Simulation summary

- C4H11NO2 (P2_1/c, no. 14), at 1.5 gigapascals: r²SCAN-L directionally averaged hole effective mass (harmonic mean) 1.497 mₑ
- RbKCl2F12 (R-3, no. 148), biaxial ε∥ = -1%, (11-20) plane: r²SCAN (remark: doubtful) directionally averaged hole effective mass (harmonic mean) 5.584 mₑ
- NaLiSnTeO6 (R3): GGA-PBEsol (remark: doubtful) directionally averaged hole effective mass (harmonic mean) 6.143 mₑ
- Mo2O2ICl7 (P1), -1.5% biaxial strain in the (100) plane: rev-vdW-DF2 (remark: doubtful) directionally averaged hole effective mass (harmonic mean) 1.836 mₑ
- C10H8Br2Cl2As2Pt (P-1, no. 2): r²SCAN+D3(BJ) (remark: doubtful) directionally averaged hole effective mass (harmonic mean) 1.696 mₑ
- BaSc4O7 (Pmmn, no. 59): mBJ (remark: doubtful) directionally averaged hole effective mass (harmonic mean) 4.219 mₑ
- Hf2PdS6 (P-1, no. 2): MS-B86bl (remark: doubtful) directionally averaged hole effective mass (harmonic mean) 1.095 mₑ
- hexagonal mercury(II) oxide, uniaxially strained by +1% along [11-20]: r²SCAN+D3(BJ) (remark: doubtful) directionally averaged hole effective mass (harmonic mean) 1.546 mₑ
- C6H4Br2O2Se (Pc): LDA (remark: doubtful) directionally averaged hole effective mass (harmonic mean) 5.188 mₑ
- dilead molybdate (I4mm, no. 107): GGA-PBEsol directionally averaged hole effective mass (harmonic mean) 0.931 mₑ
- C28H32CdO9 (C2, no. 5), at 3 gigapascals: r²SCAN+rVV10 (remark: doubtful) directionally averaged hole effective mass (harmonic mean) 5.293 mₑ
- C10H34N4Na2O22P4 (P-1): TASK (remark: doubtful) directionally averaged hole effective mass (harmonic mean) 6.786 mₑ
- carbon dioxide (Pa-3, no. 205), uniaxially strained by +1.5% along [110]: r²SCAN+rVV10 (remark: doubtful) directionally averaged hole effective mass (harmonic mean) 5.242 mₑ
- SiF4 (C2/c): HSE06+D3 (remark: doubtful) directionally averaged hole effective mass (harmonic mean) 7.064 mₑ
- YAB (YAl3B4O12) (R32, no. 155), at 8 gigapascals: HSE (remark: doubtful) directionally averaged hole effective mass (harmonic mean) 6.080 mₑ
- C6H16B2Cl4N2 (P-1): r²SCAN+D3(BJ)-ATM directionally averaged hole effective mass (harmonic mean) 3.377 mₑ
- Cs2HfBr5I (I4mm, no. 107), +2% biaxial strain in (110), no Poisson relaxation: HLE17 (remark: doubtful) directionally averaged hole effective mass (harmonic mean) 1.613 mₑ
- GaAlSb2 (Pmm2, no. 25): r²SCAN directionally averaged hole effective mass (harmonic mean) 0.132 mₑ, E_rel (reference: P-4m2 ordering, 22% unlike pairs) 1.264 meV per atom
- HfGeN2O (Cc, no. 9), biaxial ε∥ = -0.5%, (001) plane: mBJ directionally averaged hole effective mass (harmonic mean) 3.464 mₑ
- indium vanadate (I4_1/a, no. 88), +3% [100]/[001] shear strain: HSE (remark: doubtful) directionally averaged hole effective mass (harmonic mean) 1.762 mₑ
- W2MoSe4Te2 (P3m1, no. 156), +1.5% biaxial strain in (0001), no Poisson relaxation: rev-vdW-DF2 (remark: doubtful) directionally averaged hole effective mass (harmonic mean) 1.052 mₑ
- AuYO2 (R-3m, no. 166): LDA (remark: doubtful) directionally averaged hole effective mass (harmonic mean) 0.529 mₑ
- In2HfBr2I4 (C2/m, no. 12), +3% biaxial strain in (100), no Poisson relaxation: GGA-PBEsol (remark: doubtful) directionally averaged hole effective mass (harmonic mean) 0.770 mₑ
- Zn4O3S (I-42m, no. 121), uniaxial strain ∥ [110]: +1.6%, transverse dimensions constant: GGA-PBEsol directionally averaged hole effective mass (harmonic mean) 0.347 mₑ, ΔE vs. the undeformed cell 1.837 meV per atom, stress along the uniaxial loading direction (positive for tension) 2.969 GPa